Simulation summary

ScTiCuAl₄Si (space group Pmm2, orthorhombic)
functional: r2SCAN meta-GGA
volume per atom: 15.3 Å3/atom

Sr₂ScIrAsO₃ (space group P4/nmm, tetragonal)
functional: r2SCAN meta-GGA
formation enthalpy: -2.60 eV/atom

Y3Re7In2 (space group R-3m)
functional: r2SCAN meta-GGA
formation enthalpy: -0.05 eV/atom

intermetallic Cr₄Al (101̄4) (space group R3̄m, rhombohedral)
functional: r2SCAN meta-GGA
γ_surf: 2.25 J/m^2